Calculated properties

Li3AgF4 (space group R-3m) by r2SCAN (remark: doubtful: it includes the strain energy of another functional's geometry) => ΔHf -2.62 eV atom⁻¹